Calculated properties

compound & symmetry & functional & result \\
\hline
Ge3N4 & I-43d & PBE0 & calculated band gap 3.68 eV \\
cubic perovskite lead metastannate & - & PBE & formation enthalpy -1.35 eV per atom \\